DFT results

formula	symmetry	case	theory	remark	result
In4Ga3As6Sb	R3m	neutral antimony-on-indium antisite (site 4 of 4), simulation box of 42 atoms	r2SCAN	-	mean outward shift of the defect site's first shell of neighbours 0.127 Å; largest shift of a host atom 0.192 Å
In2Ga2P3As	P1	neutral indium-on-gallium antisite (site 4 of 4), simulation box of 32 atoms	r2SCAN	-	mean outward shift of the defect site's first shell of neighbours 0.120 Å; largest shift of a host atom 0.123 Å
Mg2IrCu3	R-3m	neutral Mg-on-Ir antisite, 24-atom cell	r2SCAN	-	mean outward shift of the defect site's first shell of neighbours 0.070 Å; largest shift of a host atom 0.133 Å
CaLa9Y2	P4/mmm	neutral yttrium vacancy defect, simulation box of 24 atoms	r2SCAN	-	mean outward shift of the defect site's first shell of neighbours -0.079 Å; largest shift of a host atom 1.117 Å
Al6BAs7	R3m	neutral boron vacancy defect, simulation box of 56 atoms	r2SCAN	doubtful: the result may have an error that comes from the set-up or the analysis	mean outward shift of the defect site's first shell of neighbours -0.393 Å
ScAlN2	Pmc2_1	neutral aluminum vacancy defect, simulation box of 32 atoms	PBEsol	-	mean outward shift of the defect site's first shell of neighbours 0.411 Å; largest shift of a host atom 0.767 Å
Sr4GeSeI2	P2/m	neutral I vacancy (site 2 of 2), 32-atom cell	r2SCAN	-	mean outward shift of the defect site's first shell of neighbours -0.006 Å; largest shift of a host atom 0.012 Å
MgSc3Pd12	P4/mmm	neutral scandium vacancy defect (site 2 of 2), simulation box of 32 atoms	r2SCAN	-	mean outward shift of the defect site's first shell of neighbours -0.047 Å; largest shift of a host atom 0.131 Å